r2SCAN run on CaLaCuGe3 [Fmmm, orthorhombic] finished: ε_2 at 3 eV excluding the intraband (Drude) term = 15, ε_2 at 5 eV excluding the intraband (Drude) term = 7.9
r2SCAN run on Sc3OsC3 [Cmcm, orthorhombic] finished: ε_2 at 0.5 eV excluding the intraband (Drude) term = 45, ε_2 at 0.75 eV excluding the intraband (Drude) term = 28, ε_2 at 1 eV excluding the intraband (Drude) term = 21, ε_2 at 1.25 eV excluding the intraband (Drude) term = 14, ε_2 at 1.5 eV excluding the intraband (Drude) term = 9.7, ε_2 at 2 eV excluding the intraband (Drude) term = 11
r2SCAN run on CaB12 [Fm-3m, cubic] finished: ε_2 at 3 eV excluding the intraband (Drude) term = 10, ε_2 at 5 eV excluding the intraband (Drude) term = 6.9
r2SCAN run on Mn3Sn2Se2 [R-3m, rhombohedral] finished: ε_2 at 0.5 eV excluding the intraband (Drude) term = 41, ε_2 at 0.75 eV excluding the intraband (Drude) term = 36, ε_2 at 1 eV excluding the intraband (Drude) term = 24, ε_2 at 1.25 eV excluding the intraband (Drude) term = 17, ε_2 at 1.5 eV excluding the intraband (Drude) term = 15, ε_2 at 2 eV excluding the intraband (Drude) term = 15
r2SCAN run on Ta6Mo5Pt [Immm, orthorhombic] finished: ε_2 at 0.5 eV excluding the intraband (Drude) term = 114, ε_2 at 0.75 eV excluding the intraband (Drude) term = 60, ε_2 at 1 eV excluding the intraband (Drude) term = 40, ε_2 at 1.25 eV excluding the intraband (Drude) term = 38, ε_2 at 1.5 eV excluding the intraband (Drude) term = 37, ε_2 at 2 eV excluding the intraband (Drude) term = 31
r2SCAN run on Sr6CuAg2 [C2/m, monoclinic] finished: ε_2 at 3 eV excluding the intraband (Drude) term = 3.0, ε_2 at 5 eV excluding the intraband (Drude) term = 2.0
r2SCAN run on Sc2ZrCo [P4/mmm] finished: ε_2 at 3 eV excluding the intraband (Drude) term = 14, ε_2 at 5 eV excluding the intraband (Drude) term = 7.0
r2SCAN run on Y6Mg5Sn [Cmmm, orthorhombic] finished: ε_2 at 0.5 eV excluding the intraband (Drude) term = 26, ε_2 at 0.75 eV excluding the intraband (Drude) term = 19, ε_2 at 1 eV excluding the intraband (Drude) term = 19, ε_2 at 1.25 eV excluding the intraband (Drude) term = 23, ε_2 at 1.5 eV excluding the intraband (Drude) term = 27, ε_2 at 2 eV excluding the intraband (Drude) term = 18
r2SCAN run on Sc2Pd2Ge [C2/c, monoclinic] finished: ε_2 at 3 eV excluding the intraband (Drude) term = 12, ε_2 at 5 eV excluding the intraband (Drude) term = 9.5
r2SCAN run on Ca4Mg3Cu [P4/mmm, tetragonal] finished: ε_2 at 0.5 eV excluding the intraband (Drude) term = 33, ε_2 at 0.75 eV excluding the intraband (Drude) term = 8.7, ε_2 at 1 eV excluding the intraband (Drude) term = 5.3, ε_2 at 1.25 eV excluding the intraband (Drude) term = 10, ε_2 at 1.5 eV excluding the intraband (Drude) term = 7.9, ε_2 at 2 eV excluding the intraband (Drude) term = 7.0
r2SCAN run on Ca3Ni4Al2 [C2/m] finished: ε_2 at 3 eV excluding the intraband (Drude) term = 8.6, ε_2 at 5 eV excluding the intraband (Drude) term = 3.3
r2SCAN run on ScTiP2 [R-3m] finished: ε_2 at 0.5 eV excluding the intraband (Drude) term = 21, ε_2 at 0.75 eV excluding the intraband (Drude) term = 13, ε_2 at 1 eV excluding the intraband (Drude) term = 14, ε_2 at 1.25 eV excluding the intraband (Drude) term = 13, ε_2 at 1.5 eV excluding the intraband (Drude) term = 12, ε_2 at 2 eV excluding the intraband (Drude) term = 14
r2SCAN run on YRhIr [Imma, orthorhombic] finished: ε_2 at 3 eV excluding the intraband (Drude) term = 15, ε_2 at 5 eV excluding the intraband (Drude) term = 7.0
r2SCAN+rVV10 run on PtSe [R-3m] finished: ε_2 at 0.5 eV excluding the intraband (Drude) term = 32, ε_2 at 0.75 eV excluding the intraband (Drude) term = 17, ε_2 at 1 eV excluding the intraband (Drude) term = 22, ε_2 at 1.25 eV excluding the intraband (Drude) term = 24, ε_2 at 1.5 eV excluding the intraband (Drude) term = 20, ε_2 at 2 eV excluding the intraband (Drude) term = 18
r2SCAN run on YNiPd [Imma, orthorhombic] finished: ε_2 at 0.5 eV excluding the intraband (Drude) term = 62, ε_2 at 0.75 eV excluding the intraband (Drude) term = 66, ε_2 at 1 eV excluding the intraband (Drude) term = 46, ε_2 at 1.25 eV excluding the intraband (Drude) term = 31, ε_2 at 1.5 eV excluding the intraband (Drude) term = 32, ε_2 at 2 eV excluding the intraband (Drude) term = 27
r2SCAN run on ZrSi2 [Pnma] finished: ε_2 at 3 eV excluding the intraband (Drude) term = 19, ε_2 at 5 eV excluding the intraband (Drude) term = 14
r2SCAN run on ScMg4Zn5 [P4/mmm, tetragonal] finished: ε_2 at 0.5 eV excluding the intraband (Drude) term = 127, ε_2 at 0.75 eV excluding the intraband (Drude) term = 97, ε_2 at 1 eV excluding the intraband (Drude) term = 59, ε_2 at 1.25 eV excluding the intraband (Drude) term = 46, ε_2 at 1.5 eV excluding the intraband (Drude) term = 28, ε_2 at 2 eV excluding the intraband (Drude) term = 18
r2SCAN run on V3Zn3N [Fd-3m, cubic] finished: ε_2 at 0.5 eV excluding the intraband (Drude) term = 57, ε_2 at 0.75 eV excluding the intraband (Drude) term = 51, ε_2 at 1 eV excluding the intraband (Drude) term = 48, ε_2 at 1.25 eV excluding the intraband (Drude) term = 32, ε_2 at 1.5 eV excluding the intraband (Drude) term = 29, ε_2 at 2 eV excluding the intraband (Drude) term = 17
r2SCAN run on Sc2PdO [C2/m, monoclinic] finished: ε_2 at 0.5 eV excluding the intraband (Drude) term = 41, ε_2 at 0.75 eV excluding the intraband (Drude) term = 26, ε_2 at 1 eV excluding the intraband (Drude) term = 28, ε_2 at 1.25 eV excluding the intraband (Drude) term = 19, ε_2 at 1.5 eV excluding the intraband (Drude) term = 13, ε_2 at 2 eV excluding the intraband (Drude) term = 9.2
r2SCAN run on BaLaAu2 [Pmn21] finished: ε_2 at 0.5 eV excluding the intraband (Drude) term = 74, ε_2 at 0.75 eV excluding the intraband (Drude) term = 48, ε_2 at 1 eV excluding the intraband (Drude) term = 34, ε_2 at 1.25 eV excluding the intraband (Drude) term = 23, ε_2 at 1.5 eV excluding the intraband (Drude) term = 16, ε_2 at 2 eV excluding the intraband (Drude) term = 8.8
r2SCAN run on Ir2Al5 [P6_3/mmc, hexagonal] finished: ε_2 at 0.5 eV excluding the intraband (Drude) term = 14, ε_2 at 0.75 eV excluding the intraband (Drude) term = 26, ε_2 at 1 eV excluding the intraband (Drude) term = 47, ε_2 at 1.25 eV excluding the intraband (Drude) term = 25, ε_2 at 1.5 eV excluding the intraband (Drude) term = 18, ε_2 at 2 eV excluding the intraband (Drude) term = 19
r2SCAN run on MnSnS2 [R-3m, rhombohedral] finished: ε_2 at 0.5 eV excluding the intraband (Drude) term = 44, ε_2 at 0.75 eV excluding the intraband (Drude) term = 21, ε_2 at 1 eV excluding the intraband (Drude) term = 16, ε_2 at 1.25 eV excluding the intraband (Drude) term = 13, ε_2 at 1.5 eV excluding the intraband (Drude) term = 13, ε_2 at 2 eV excluding the intraband (Drude) term = 12
r2SCAN run on CuAu6Al2 [Fmmm] finished: ε_2 at 0.5 eV excluding the intraband (Drude) term = 57, ε_2 at 0.75 eV excluding the intraband (Drude) term = 43, ε_2 at 1 eV excluding the intraband (Drude) term = 25, ε_2 at 1.25 eV excluding the intraband (Drude) term = 17, ε_2 at 1.5 eV excluding the intraband (Drude) term = 14, ε_2 at 2 eV excluding the intraband (Drude) term = 9.4
r2SCAN run on BaIr2GeAs [I4mm, tetragonal] finished: ε_2 at 0.5 eV excluding the intraband (Drude) term = 10, ε_2 at 0.75 eV excluding the intraband (Drude) term = 5.5, ε_2 at 1 eV excluding the intraband (Drude) term = 7.2, ε_2 at 1.25 eV excluding the intraband (Drude) term = 13, ε_2 at 1.5 eV excluding the intraband (Drude) term = 14, ε_2 at 2 eV excluding the intraband (Drude) term = 18